| Crystal | Space group | Theory | Result |
|---|---|---|---|
| NiPtGe2Si2 | R-3m, no. 166 | SevenNet-0 (machine-learned potential) | C44 18.76 GPa; polycrystalline Poisson's ratio ν (Hill average) 0.437; longitudinal wave velocity of the polycrystalline aggregate 4.344 km/s; transverse acoustic velocity vT in polycrystalline form 1.454 km/s; Debye temperature from elastic wave velocities 196.0 K |
| LaCaAsS | R3m, no. 160 | PET-OMAD-S (machine-learned potential) | C44 39.60 GPa; polycrystalline Poisson's ratio ν (Hill average) 0.300; longitudinal wave velocity of the polycrystalline aggregate 4.661 km/s; transverse acoustic velocity vT in polycrystalline form 2.491 km/s; Debye temperature from elastic wave velocities 279.7 K |
| CsCaAs | P4/nmm | PET-OMAD-S (machine-learned potential) | C44 7.78 GPa; polycrystalline Poisson's ratio ν (Hill average) 0.268; longitudinal wave velocity of the polycrystalline aggregate 3.130 km/s; transverse acoustic velocity vT in polycrystalline form 1.762 km/s; Debye temperature from elastic wave velocities 177.3 K |
| InSiCN | P3m1, no. 156 | PET-OMat-S (machine-learned potential) | C44 90.86 GPa; polycrystalline Poisson's ratio ν (Hill average) 0.223; Vickers hardness HV from an empirical formula 16.06 GPa; longitudinal wave velocity of the polycrystalline aggregate 7.401 km/s; transverse acoustic velocity vT in polycrystalline form 4.419 km/s; Debye temperature from elastic wave velocities 621.2 K |
| Ga5In2Sb7 | R3m, no. 160 | MACE-MPA-0 (machine-learned potential) | C44 19.11 GPa; polycrystalline Poisson's ratio ν (Hill average) 0.291; Vickers hardness HV from an empirical formula 3.372 GPa; longitudinal wave velocity of the polycrystalline aggregate 3.755 km/s; transverse acoustic velocity vT in polycrystalline form 2.039 km/s; Debye temperature from elastic wave velocities 214.2 K |
| GaIn5As2Sb4 | P3m1, no. 156 | SG4 | C44 18.25 GPa; polycrystalline Poisson's ratio ν (Hill average) 0.300; Vickers hardness HV from an empirical formula 3.270 GPa; longitudinal wave velocity of the polycrystalline aggregate 3.670 km/s; transverse acoustic velocity vT in polycrystalline form 1.960 km/s; Debye temperature from elastic wave velocities 206.5 K |
| In2Ni2Co | P3m1, no. 156 | PET-OMat-S (machine-learned potential) | C44 47.77 GPa; polycrystalline Poisson's ratio ν (Hill average) 0.383; longitudinal wave velocity of the polycrystalline aggregate 4.096 km/s; transverse acoustic velocity vT in polycrystalline form 1.782 km/s; Debye temperature from elastic wave velocities 237.8 K |
| AgCu | P-3m1, no. 164 | PET-OMat-S (machine-learned potential) | C44 27.40 GPa; polycrystalline Poisson's ratio ν (Hill average) 0.372; longitudinal wave velocity of the polycrystalline aggregate 3.946 km/s; transverse acoustic velocity vT in polycrystalline form 1.782 km/s; Debye temperature from elastic wave velocities 242.5 K |
| Ni2IrRu3 | P3m1, no. 156 | r²SCAN | C44 105.8 GPa; polycrystalline Poisson's ratio ν (Hill average) 0.307; longitudinal wave velocity of the polycrystalline aggregate 5.970 km/s; transverse acoustic velocity vT in polycrystalline form 3.153 km/s; Debye temperature from elastic wave velocities 448.7 K |
| TiPbF6 | Fm-3m, no. 225 | GGA-PBEsol | C44 5.39 GPa; polycrystalline Poisson's ratio ν (Hill average) 0.352 |
| RhMoZrHf | F-43m, no. 216 | HSE | C44 61.94 GPa; polycrystalline Poisson's ratio ν (Hill average) 0.300; longitudinal wave velocity of the polycrystalline aggregate 5.128 km/s; transverse acoustic velocity vT in polycrystalline form 2.742 km/s; Debye temperature from elastic wave velocities 351.0 K |
| LiAg2Sb | P63/mmc, no. 194 | PET-OMat-S (machine-learned potential) | C44 6.83 GPa; highest Γ-point phonon frequency of the simulation cell 345.9 1/cm; polycrystalline Poisson's ratio ν (Hill average) 0.353; longitudinal wave velocity of the polycrystalline aggregate 3.229 km/s; transverse acoustic velocity vT in polycrystalline form 1.537 km/s; Debye temperature from elastic wave velocities 187.4 K |
| BeCd6S7 | R3m, no. 160 | PET-MAD-S 1.6 (machine-learned potential) | C44 14.56 GPa; polycrystalline Poisson's ratio ν (Hill average) 0.403; longitudinal wave velocity of the polycrystalline aggregate 4.170 km/s; transverse acoustic velocity vT in polycrystalline form 1.681 km/s; Debye temperature from elastic wave velocities 197.2 K |
| CaLa2Cu | R-3m | PET-OMat-S (machine-learned potential) | C44 11.60 GPa; polycrystalline Poisson's ratio ν (Hill average) 0.377; longitudinal wave velocity of the polycrystalline aggregate 2.591 km/s; transverse acoustic velocity vT in polycrystalline form 1.151 km/s; Debye temperature from elastic wave velocities 120.1 K |
| TaTi2Mo3 | P4/mmm | PET-MAD-S 1.6 (machine-learned potential) | C44 28.94 GPa; polycrystalline Poisson's ratio ν (Hill average) 0.394; longitudinal wave velocity of the polycrystalline aggregate 4.711 km/s; transverse acoustic velocity vT in polycrystalline form 1.968 km/s; Debye temperature from elastic wave velocities 261.8 K |
| AlSc2Y3N6 | P3m1, no. 156 | PET-OMat-S (machine-learned potential) | C44 114.1 GPa; polycrystalline Poisson's ratio ν (Hill average) 0.242; longitudinal wave velocity of the polycrystalline aggregate 7.874 km/s; transverse acoustic velocity vT in polycrystalline form 4.592 km/s; Debye temperature from elastic wave velocities 651.9 K |